## Sc2FeRuRh4B2 [P4/mbm]
r²SCAN results
C11: 356 GPa
C12: 153 GPa
C13: 135 GPa
C33: 395 GPa
C44: 109 GPa
C66: 122 GPa

## SrAg2InGa [Imm2]
r²SCAN results
C11: 85.5 GPa
C12: 27.3 GPa
C13: 53.2 GPa
C22: 87.9 GPa
C23: 53.0 GPa
C33: 79.7 GPa

## W2Ni3Pt4 [C2/m]
r²SCAN results
C44: 157 GPa
C55: 104 GPa
C66: 167 GPa
C15: 16.9 GPa
C25: 2.9 GPa
C35: -52.4 GPa

## BiCuW2O8 [P-1]
r²SCAN results
C45: -14.1 GPa
C46: 0.1 GPa
C56: 8.9 GPa

## Gd(SeO3)Cl [Pnma]
r²SCAN results
C44: 16.9 GPa
C55: 35.2 GPa
C66: 4.7 GPa

## Ho3NSe3 [C2/c]
r²SCAN results
C11: 145 GPa
C12: 47.2 GPa
C13: 30.1 GPa
C22: 112 GPa
C23: 32.7 GPa
C33: 149 GPa

## LaAs2 [P21/c]
r²SCAN+rVV10 results
C46: -2.0 GPa

## Fe2Pd7Pt2 [P-1]
r²SCAN results
C11: 309 GPa
C12: 144 GPa
C13: 143 GPa
C22: 287 GPa
C23: 158 GPa
C33: 282 GPa

## Sm2(CN2)3 [C2/m]
r²SCAN results
C11: 144 GPa
C12: 57.2 GPa
C13: 76.0 GPa
C22: 129 GPa
C23: 72.5 GPa
C33: 360 GPa

## BaPt3Ag2 [P6/mmm]
r²SCAN results
C11: 190 GPa
C12: 86.9 GPa
C13: 82.1 GPa
C33: 235 GPa
C44: 44.9 GPa

## Mg3Cr2O8 [C2221]
r²SCAN+U results
C44: 58.5 GPa
C55: 79.0 GPa
C66: 62.9 GPa

## antimony telluride [C2/m]
r²SCAN+rVV10 results
C11: 41.5 GPa
C12: 7.8 GPa
C13: 11.6 GPa
C22: 74.3 GPa
C23: 24.2 GPa
C33: 40.1 GPa

## AgAu2Zn8 [Immm]
r²SCAN results
C44: 57.2 GPa
C55: 53.4 GPa
C66: 32.1 GPa

## RbFeCr2O8 [Pnma]
r²SCAN+U results
C11: 47.1 GPa
C12: 17.9 GPa
C13: 11.8 GPa
C22: 125 GPa
C23: 29.4 GPa
C33: 53.8 GPa

## SrTeO3·H2O [P21/c]
r²SCAN+rVV10 results
C46: -5.1 GPa

## Mg4Rh7P6 [Im-3m]
r²SCAN results
C11: 273 GPa
C12: 114 GPa
C44: 84.2 GPa

## CsCuZrS3 [Cmcm]
r²SCAN results
C44: 19.1 GPa
C55: 32.7 GPa
C66: 19.3 GPa

## Nb6GaSn [Amm2]
r²SCAN results
C11: 300 GPa
C12: 143 GPa
C13: 87.1 GPa
C22: 235 GPa
C23: 120 GPa
C33: 284 GPa

## MnCu5 [C2/m]
r²SCAN results
C44: 46.0 GPa
C55: 50.1 GPa
C66: 69.8 GPa
C15: 29.8 GPa
C25: -30.1 GPa
C35: -1.1 GPa

## KGdTe2 [R-3m]
r²SCAN+rVV10 results
C11: 62.2 GPa
C12: 16.4 GPa
C13: 19.8 GPa
C33: 47.5 GPa
C44: 22.6 GPa
C14: 9.5 GPa

## Zn2GeAs3 [Cc]
r²SCAN results
C11: 111 GPa
C12: 49.0 GPa
C13: 44.2 GPa
C22: 112 GPa
C23: 42.5 GPa
C33: 112 GPa

## scandium nickel borocarbide [I4/mmm]
r²SCAN results
C11: 291 GPa
C12: 195 GPa
C13: 134 GPa
C33: 387 GPa
C44: 55.2 GPa
C66: 159 GPa

## FeNi6Pd2 [C2/m]
r²SCAN results
C44: 121 GPa
C55: 114 GPa
C66: 121 GPa
C15: -4.9 GPa
C25: 3.6 GPa
C35: -1.7 GPa

## Zn2Sn3O8 [C2/m]
r²SCAN results
remark: elastically unstable
C11: 165 GPa
C12: 62.1 GPa
C13: 95.3 GPa
C22: 318 GPa
C23: 106 GPa
C33: 279 GPa

## LaCo2Ga2 [I4/mmm]
r²SCAN results
C11: 157 GPa
C12: 35.3 GPa
C13: 58.8 GPa
C33: 118 GPa
C44: 39.7 GPa
C66: 48.3 GPa

## Sc4Co3Ir [Pmmm]
r²SCAN results
C11: 228 GPa
C12: 65.8 GPa
C13: 60.9 GPa
C22: 208 GPa
C23: 76.1 GPa
C33: 200 GPa

## barium ditelluride [C2/c]
r²SCAN+rVV10 results
C46: 2.4 GPa

## YbBi2 [Cmcm]
r²SCAN+rVV10 results
C11: 71.9 GPa
C12: 28.4 GPa
C13: 50.4 GPa
C22: 71.6 GPa
C23: 34.1 GPa
C33: 76.6 GPa

## C14H8AgN5 [C2/c]
r²SCAN+rVV10 results
C44: 4.4 GPa
C55: 25.8 GPa
C66: 5.7 GPa
C15: 11.3 GPa
C25: 7.5 GPa
C35: 36.6 GPa

## NiPd2Te6 [P-31m]
r²SCAN+rVV10 results
C11: 130 GPa
C12: 51.1 GPa
C13: 37.4 GPa
C33: 66.6 GPa
C44: 21.4 GPa
C15: 9.2 GPa

## Y6SnSb2Te3 [C2/m]
r²SCAN+rVV10 results
C11: 147 GPa
C12: 20.0 GPa
C13: 23.7 GPa
C22: 114 GPa
C23: 59.6 GPa
C33: 108 GPa

## La2NiRuB2N2 [P-4m2]
r²SCAN results
C11: 243 GPa
C12: 142 GPa
C13: 128 GPa
C33: 273 GPa
C44: 69.8 GPa
C66: 114 GPa